We ran r²SCAN+SOC on the tetragonal Cs4TlCl5 (110) surface [#79] (thickness t = 7.6 Å) (remark: doubtful: it includes the strain energy of another functional's geometry) and found that its E_surf is 0.2 J m⁻².
We ran MACE-MPA-0 (machine-learned potential) on the (110) surface of Y3RuNi2 [P4/mmm] (9.4 Å film) and found that its E_surf is 1.1 J m⁻².
When the tetragonal Co2NiGa3 (110) surface [#123] (thickness t = 7.9 Å) is calculated with DFT-HSE06 (remark: doubtful: it includes the strain energy of another functional's geometry), the E_surf is 0.6 J m⁻².
We ran DFT-PBEsol on the orthorhombic Li2TlCl3 (010) surface [#71] (thickness t = 10.2 Å) and found that its E_surf is 0.1 J m⁻².
We ran SCAN+rVV10 on the rhombohedral ZnIn4P4S (11-20) surface [#160] (thickness t = 6.2 Å) (remark: doubtful: it includes the strain energy of another functional's geometry) and found that its E_surf is 0.8 J m⁻².
We ran PET-OMAD-S (machine-learned potential) on the tetragonal Ta3W4Mo (110) surface [#123] (thickness t = 9.0 Å) and found that its E_surf is 3.2 J m⁻².
When the monoclinic ScSeS (001) surface [#12] (thickness t = 10.1 Å) is calculated with DFT-r2SCAN, the E_surf is 0.4 J m⁻².
When the triclinic Ti13Ni2 (110) surface [#2] (thickness t = 8.3 Å) is calculated with HISS (remark: doubtful: it includes the strain energy of another functional's geometry), the E_surf is 2.4 J m⁻².
When the tetragonal Zr4CoPt (101) surface [#124] (thickness t = 4.1 Å) is calculated with DFT-PBEsol, the E_surf is 1.9 J m⁻².
We ran EAM (force field) on the orthorhombic Co3Ni (100) surface [#59] (thickness t = 11.9 Å) and found that its E_surf is 2.7 J m⁻².
We ran DFT-HSE06 on the tetragonal Ta3W5 (110) surface [#123] (thickness t = 6.8 Å) (remark: doubtful: it includes the strain energy of another functional's geometry) and found that its E_surf is 3.5 J m⁻².
When the orthorhombic LaO3 (001) surface [#63] (thickness t = 6.2 Å) is calculated with DFT-PBEsol, the E_surf is 0.8 J m⁻².
When the orthorhombic TaPt (001) surface [#51] (thickness t = 19.9 Å) is calculated with PET-OMAD-S (machine-learned potential), the E_surf is 2.5 J m⁻².
When the tetragonal Mg2ZnN2 (110) surface [#139] (thickness t = 11.1 Å) is calculated with rev-vdW-DF2 (remark: doubtful: it includes the strain energy of another functional's geometry), the E_surf is 0.8 J m⁻².
When the (100) surface of Sc5Co [C2/m] (5.1 Å film) is calculated with PET-OMat-S (machine-learned potential), the E_surf is 0.9 J m⁻².
We ran DFT-PBEsol on the (10-10) surface of CsCaI3 [R-3c] (10.0 Å film) and found that its E_surf is 0.2 J m⁻².